Computed values

clean (10-10) facet of AlN, ordered monolayer of the thiol C11H25NS (R-SH → RS* + H*, R = 11-aminoundecyl, H* on a surface anion), grafting density 4.32 molecules/nm², 2 per simulation cell by rev-vdW-DF2 (remark: this kind of calculation missed its lab check; such tilts were far too large) → average angle between the molecular tails and the surface normal 39 °
oxidative addition Cu(acac)(g) + CH3OH(g) → CuH(CH3O)(acac)(g), acac: acetylacetonate by transition-state theory with Eckart tunneling on ωB97M-V//ωB97X-D3(BJ) (remark: this method missed its lab check on rates; may be far slower at low pressure) → log10 of the bimolecular rate constant in cm³/(molecule·s) at 100 °C (high-pressure limit) -31.1, log10 of the bimolecular rate constant in cm³/(molecule·s) at 200 °C (high-pressure limit) -27.7, log10 of the bimolecular rate constant in cm³/(molecule·s) at 300 °C (high-pressure limit) -25.4, log10 of the bimolecular rate constant in cm³/(molecule·s) at 400 °C (high-pressure limit) -23.8